First-principles data

At the PBEsol + Boltzmann transport with a constant relaxation time level, YRhB4 (No. 55) (structure optimized with r2SCAN, axes chosen so that b > a > c) (remark: the same calculation in r2SCAN missed its lab check on Hall coefficients for a constant mean free path; the mean Hall coefficient's sign depends on the scattering that is assumed) shows an ordinary weak-field Hall coefficient at 295 K (negative if electron-like) (field along a) of 2.48 ×10⁻¹⁰ m³/C, an ordinary weak-field Hall coefficient at 295 K (negative if electron-like) (field along b) of 5.30 ×10⁻¹⁰ m³/C, an ordinary weak-field Hall coefficient at 295 K (negative if electron-like) (field along c) of -5.27 ×10⁻¹⁰ m³/C and an ordinary weak-field Hall coefficient at 295 K (negative if electron-like) (averaged over directions) of 0.841 ×10⁻¹⁰ m³/C.